Calculated properties

r²SCAN+rVV10 run on a 4-atom Pd cluster on bare Si(100), with buckled dimers (p(2×2)) (remark: this method missed its lab check; reactions weren't searched for, so a lower one may exist) finished: energy difference E(surface bonds broken) − E(lowest intact form) = -0.28 eV
DD-PBE0 on HSE06 geometries run on monoclinic zirconia, Pd at the Zr position (Pd_Zr), q = +2, S = 1, approximate C1 symmetry (remark: a lower, rearranged state exists) finished: total oxygen spin population = 1.98 electrons, total palladium spin population = 0.07 electrons, total zirconium spin population = -0.06 electrons
r²SCAN ΔSCF on r²SCAN+rVV10 geometries run on TaN(100) (cubic, clean, distorted), surface Ta atom (bonded to 5 N, and to O of the adsorbate; 0.5 Å below the adsorbate-free surface's top heavy atom; one of 2 alike) beside the adsorbed product of the step MoO2Cl2 → MoO2Cl* + Cl*, coverage 0.65 × 10¹⁴ cm⁻² (remark: its lab check passed, but had no case like this; the thin slab distorts; the surface is metastable, as it has a lower form; the program warned about the relaxation's electronic state; the slab is probably too thin, so it may be 0.4 eV off; its calibration, in a metal, may not carry over; the product may have lower forms) finished: Ta 4f7/2 core-level binding energy (CLBE, Fermi-level reference, aligned to one measured peak) = 24.33 eV
r²SCAN with a full core hole run on amorphous ternary oxide containing indium and gallium in a mole ratio of 2 to 1, O atom (neighbours Ga at 1.85 Å (which has 4 O), In at 2.22 Å (6 O), In at 2.33 Å (6 O), In at 2.38 Å (6 O)), quenched sample no. 7, free of defects, convolved with a 1 eV broadening function, energies calibrated on the observed peak of ZnO (remark: not checked against measurements; a learned potential made the glass) finished: maximum cross-section σ_max of the 1st of 2 O K-edge absorption peaks = 1.37 Mb, O K-edge XAS peak cross-section (peak 2 of 2) = 0.73 Mb